Computed values

Compound	Symmetry	Functional	Remark	E_form [eV/atom]
monoclinic As1 Ba2 Bi1 H2 Mg2	P2_1/m, No. 11	PET-OMAD-S (machine-learned potential)	-	-0.73
monoclinic Ge1 Pt2 Si2	P2_1/m, No. 11	DFT (PBEsol)	-	-0.48
orthorhombic Al1 Cs1 Se2	Ama2, No. 40	DFT (r2SCAN)	-	-1.37
trigonal Au3 In1 Sc2	P-3m1, No. 164	DFT (PBEsol)	-	-0.74
trigonal Al3 Cu1 Pd2	P-3m1, No. 164	hybrid DFT (HSE06)	doubtful: it includes the strain energy of another functional's geometry	-0.80
TiTeSe2	Pm	SCAN+rVV10	doubtful: it includes the strain energy of another functional's geometry	-0.80
Mg2ScCd	I4/mmm	LAK	doubtful: it includes the strain energy of another functional's geometry	-0.10
hexagonal C2 Ge1 Hf4 P1	P-6m2, No. 187	DFT (PBEsol)	-	-1.03